Computed values

r2SCAN run on hexagonal Al₃Y (space group P6₃/mmc), Cl-for-Al substitution (remark: not checked against measurements) finished: relative formation energy of Cl (most stable site = 0) under extreme Al-rich conditions, at which a native defect forms at no energy cost = 0.36 eV